Calculated properties

Calculations on a-Al2O3 with a Ti metal gate with DFT (r2SCAN) (remark: a learned potential made the glass) yield a metal work function after separation from the dielectric of 3.60 eV and an unrelaxed W_ad of 3.92 J m⁻².

Calculations on a-HfO2 with a Mo3Cr metal gate with DFT (r2SCAN) (remark: a learned potential made the glass) yield a metal work function after separation from the dielectric of 4.04 eV and an unrelaxed W_ad of 2.72 J m⁻².

With DFT (r2SCAN), we obtain for a-HfO2 with a PtTi metal gate (remark: a learned potential made the glass) a metal work function after separation from the dielectric of 3.56 eV and an unrelaxed W_ad of 3.46 J m⁻².

With DFT (r2SCAN), we obtain for a-Al2O3 with a Zr3Mo metal gate (remark: a learned potential made the glass) a metal work function after separation from the dielectric of 3.42 eV and an unrelaxed W_ad of 3.08 J m⁻².

Calculations on Au3La on amorphous HfSiO4 with DFT (r2SCAN) (remark: a learned potential made the glass) yield a metal work function after separation from the dielectric of 2.59 eV and an unrelaxed W_ad of 1.54 J m⁻².

Calculations on W3Ca on amorphous ZrO2 with DFT (r2SCAN) (remark: a learned potential made the glass) yield a metal work function after separation from the dielectric of 2.87 eV and an unrelaxed W_ad of 2.81 J m⁻².

Calculations on WZr on amorphous HfSiO4 with DFT (r2SCAN) (remark: a learned potential made the glass) yield a metal work function after separation from the dielectric of 3.29 eV and an unrelaxed W_ad of 2.29 J m⁻².

With DFT (r2SCAN), we obtain for a-Al2O3 with a Pt3Sc metal gate (remark: a learned potential made the glass) a metal work function after separation from the dielectric of 4.01 eV and an unrelaxed W_ad of 1.86 J m⁻².